First-principles data

vacancy-compensated Tm-doped ZrO2 in the antipolar Pbca structure, 18.8% Tm on cation sites, 4.69% V_O on O sites, σ = 0, single SQS configuration, Zr26Tm6O61
functional: r2SCAN+rVV10
remark: a more distorted form of the stress-free antipolar phase is lower
mean Bader charge of Tm: 2.20 e
mean Bader charge of Zr: 2.68 e
mean Bader charge of O: -1.36 e